| Compound | Space group | Case | Theory | Result |
|---|---|---|---|---|
| Al4RhRu | Cmmm | - | WC | density of states within about 0.2 eV of the Fermi level 0.524 states/eV per atom |
| TaScS4 | P2/m | +2.4% biaxial strain in the (100) plane | rVV10 | energy relative to the unstrained cell 11.36 meV/atom; mean in-plane stress, positive in tension 3.401 GPa |
| WCo2Zn | P4/mmm | - | PBEsol+SOC | density of states within about 0.2 eV of the Fermi level 0.721 states/eV per atom |
| SmMn4Cu3O12 | Im-3 | - | PBE+U | lattice constant a 7.441 Å |